Simulation summary

compound, case, theory, remark, result
Mo in place of one Si atom 3.1 Å below the Si-terminated C54-TiSi2(111) surface, axes a < b < c, rev-vdW-DF2, this method missed its lab check on pure metals; the clean surface is partly reconstructed, "substitution energy (Mo taken from solid Mo, Si returned to solid Si) 1.13 eV; segregation energy (from the like site 4.4 Å deep, negative if this site is favored) -0.51 eV"
a-In–Ga–Zn–O with cation ratio In:Ga:Zn = 3:1:2, "O atom (bonded to 3 In and 1 Zn; 3.53 Å from the defect) at an O vacancy (charge +2; the missing O was bonded to 2 In, 1 Ga and 1 Zn; nearest metals In at 2.1 Å, In at 2.3 Å, Ga at 2.4 Å, Zn at 2.9 Å and Ga at 3.3 Å)", r2SCAN meta-GGA, such values missed their lab check; a learned potential made the glass; includes a lasting rearrangement of the glass, quadrupole coupling C_Q of ¹⁷O 2.53 MHz; field-gradient asymmetry η 0.29